Calculated properties

## Zr$_{6}$Si$_{11}$ in No. 38
r2SCAN meta-GGA results
ΔH$_{f}$: -0.55 eV per atom

## ReTa$_{3}$Cs$_{2}$O$_{12}$ in No. 212
r2SCAN meta-GGA results
ΔH$_{f}$: -2.71 eV per atom

## ScAlP2 in I-42d
HSE06+D3 results
ΔH$_{f}$: -0.82 eV per atom

## LiAgAl2TiSi3O12 in P21
r2SCAN meta-GGA results
ΔH$_{f}$: -2.87 eV per atom

## BiNb$_{6}$Te in No. 129
r2SCAN meta-GGA results
ΔH$_{f}$: -0.14 eV per atom

## Cr$_{8}$HgPb$_{7}$O$_{32}$ in No. 1
r2SCAN meta-GGA results
ΔH$_{f}$: -1.70 eV per atom

## Al$_{2}$CdCsAs$_{3}$ in No. 131
r2SCAN meta-GGA results
ΔH$_{f}$: -0.55 eV per atom

## NbRu$_{4}$Ba$_{6}$TlO$_{18}$ in No. 164
r2SCAN+rVV10 results
ΔH$_{f}$: -2.28 eV per atom

## Ta$_{4}$AsSe in No. 99
r2SCAN+rVV10 results
ΔH$_{f}$: -0.49 eV per atom

## Na18AuV5Cl36 in P2/m
HSE06 hybrid DFT results
ΔH$_{f}$: -1.76 eV per atom

## Sc2S3-type Lu$_{2}$Se$_{3}$
r2SCAN meta-GGA results
ΔH$_{f}$: -2.10 eV per atom

## Cs$_{16}$Li$_{16}$Co$_{7}$O$_{32}$B in No. 1
r2SCAN+U results
ΔH$_{f}$: -1.66 eV per atom

## Al$_{5}$Mn$_{2}$Ta in No. 139
r2SCAN meta-GGA results
ΔH$_{f}$: -0.31 eV per atom

## Al$_{2}$RuCa in No. 63
r2SCAN meta-GGA results
ΔH$_{f}$: -0.44 eV per atom

## Ba$_{6}$K$_{2}$Ge$_{4}$Te$_{5}$ in No. 5
r2SCAN+rVV10 results
ΔH$_{f}$: -1.27 eV per atom

## NaNbN2 in R3
r2SCAN meta-GGA results
ΔH$_{f}$: -0.94 eV per atom